DFT results

Within r²SCAN, a neutral Pd vacancy defect (v_Pd) in tetragonal Hf₄PdCu in P4/mmm (54-atom supercell) is found to have a DOS near EF (about ±0.4 eV) of 0.639 states/eV per atom.

Within optB88-vdW, Rh5Co7 in P3m1 is found to have a DOS near EF (about ±0.4 eV) of 1.295 states/eV per atom, a spin polarization near the Fermi level of -6.95 % and a largest local magnetic moment (spin contribution) of 1.712 μB.

A neutral S vacancy in a sheet of RuS (36-atom cell) was studied in r²SCAN, where its DOS near EF (about ±0.4 eV) equals 0.496 states/eV per atom.

A neutral P-on-B antisite (site 3 of 5) in B5N3P2 in R3m (40-atom cell) was studied in GGA-PBEsol, where its DOS near EF (about ±0.4 eV) equals 0.112 states/eV per atom.

The neutral S self-interstitial (Sᵢ) in rhombohedral MgScS₂ in R3̄m (28-atom supercell) was studied in GGA-PBEsol, where its DOS near EF (about ±0.4 eV) equals 0.347 states/eV per atom.

Within MS0, hexagonal Ti₅Ge₃ in P6₃/mcm is found to have a DOS near EF (about ±0.4 eV) of 0.632 states/eV per atom.

A neutral Cu vacancy defect (v_Cu) in rhombohedral Pt₅Cu₃ in R3̄m (32-atom supercell) was studied in AM05, where its DOS near EF (about ±0.4 eV) equals 0.831 states/eV per atom.

Within r²SCAN, neutral antisite Mo on the Zr sublattice (Mo_Zr) (site 2 of 2) in triclinic Zr₃TiMo₂N₆ in P1̄ (36-atom supercell) is found to have a DOS near EF (about ±0.4 eV) of 0.379 states/eV per atom.